Simulation summary

With HSE06, we obtain for CaMgAgInSe4 (space group #82) a bulk modulus B of 42 GPa. Calculations on Zr3InC (space group #221) with SevenNet-l3i5 (machine-learned potential) yield a bulk modulus B of 153 GPa. With PET-OMAD-S+D3(BJ) (machine-learned potential), we obtain for Al2SSe2 (space group #44) a bulk modulus B of 39 GPa. With LDA, we obtain for Tl3AsSeS2 (space group #8) a bulk modulus B of 32 GPa.